DFT results

Calculations on YAgGa2 (Cmcm) with r2SCAN meta-GGA yield a plasma energy ħω_p of 4.28 eV, a root-mean-square Fermi velocity of 6.21 ×10⁵ m/s, a ρ·λ of 17.8 ×10⁻¹⁶ Ω m², a plasma frequency along the direction where it is lowest of 3.91 eV, a Drude plasma energy (maximum over directions) of 4.71 eV and a ρλ product along the best axis of 15.2 ×10⁻¹⁶ Ω m². Calculations on RhPt$_{2}$Al$_{2}$ (Cmmm) with r2SCAN meta-GGA (remark: elastically unstable) yield an elastic modulus c$_{44}$ of -3.3 GPa, an elastic modulus c$_{55}$ of 82.1 GPa and an elastic modulus c$_{66}$ of 45.9 GPa. With r2SCAN meta-GGA, we obtain for HfPd$_{6}$Au$_{2}$ (C2/m) an average Hf Bader charge of 1.93 e, an average Pd Bader charge of -0.18 e and an average Au Bader charge of -0.43 e. With r2SCAN meta-GGA, we obtain for Sc$_{8}$CS$_{3}$ (R$\bar{3}$m) a plasma energy ħω_p of 2.00 eV, a root-mean-square Fermi velocity of 2.53 ×10⁵ m/s, a ρ·λ of 35.1 ×10⁻¹⁶ Ω m², a plasma frequency along the direction where it is lowest of 1.67 eV, a Drude plasma energy (maximum over directions) of 2.14 eV and a ρλ product along the best axis of 32.1 ×10⁻¹⁶ Ω m². Calculations on Bi$_{2}$CuPtO$_{6}$ (P2$_{1}$/c) with r2SCAN meta-GGA yield an electron effective mass m* of 3.00 m_0. With r2SCAN meta-GGA, we obtain for Sr$_{2}$Pd$_{3}$Ga$_{4}$Sn (P$\bar{4}$m2) a DOS at E$_{F}$ of 0.49 per eV per atom. Calculations on Rb$_{2}$AgTaS$_{4}$ (Fddd) with r²SCAN+rVV10 yield a bulk modulus B of 20 GPa. Calculations on Li$_{4}$SeS (P4/mmm) with r²SCAN shifted to the HSE06 gap yield a direct absorption onset at α = 1 μm⁻¹ of 4.90 eV, a theoretical absorption onset relative to the band gap of 1.04 eV, a direct absorption onset at α = 10 μm⁻¹ of 5.38 eV, an α$_{dir}$(589 nm) of 0.00 per μm and an ideal solar cell efficiency for a 0.5 μm thick absorber with direct absorption only of 0.0 %. With r2SCAN meta-GGA, we obtain for TaPdAl (I4mm) an elastic modulus c$_{11}$ of 306 GPa, an elastic modulus c$_{12}$ of 130 GPa, an elastic modulus c$_{13}$ of 141 GPa, an elastic modulus c$_{33}$ of 278 GPa, an elastic modulus c$_{44}$ of 121 GPa and an elastic modulus c$_{66}$ of 56.4 GPa. With r2SCAN meta-GGA, we obtain for MgRh$_{3}$In$_{3}$ (R$\bar{3}$m) a total magnetic moment per atom of 0.1 μ_B/atom. Calculations on FrTl4Br5 (Immm) with r²SCAN+rVV10 yield an energy separation between the two highest valence bands of 0.21 eV. With r2SCAN meta-GGA, we obtain for SrCaSi2 (Pmc21) a DOS at E$_{F}$ of 0.30 per eV per atom. Calculations on Li$_{3}$Pm$_{2}$DyS$_{6}$ (C2/m) with r²SCAN shifted to the HSE06 gap yield an index of refraction at 589 nm for light polarized perpendicular to the ab-plane of 2.39, an index of refraction for a-polarized light (589 nm) of 2.51 and a b-axis refractive index at 589 nm of 2.51. With r2SCAN meta-GGA, we obtain for BaCoCm$_{2}$S$_{5}$ (I4/mcm) an electron effective mass m* of 1.00 m_0. Calculations on Mg$_{12}$In$_{3}$Sn (P4/mmm) with r2SCAN meta-GGA yield a spectral reflectance R(λ) at 450 nm of 80 %, a spectral reflectance R(λ) at 550 nm of 79 %, a spectral reflectance R(λ) at 633 nm of 80 % and a spectral reflectance R(λ) at 650 nm of 80 %. With r²SCAN+rVV10, we obtain for SnSeS (C2/m) an elastic modulus c$_{11}$ of 26.4 GPa, an elastic modulus c$_{12}$ of 10.3 GPa, an elastic modulus c$_{13}$ of 14.9 GPa, an elastic modulus c$_{22}$ of 121 GPa, an elastic modulus c$_{23}$ of 30.7 GPa and an elastic modulus c$_{33}$ of 112 GPa.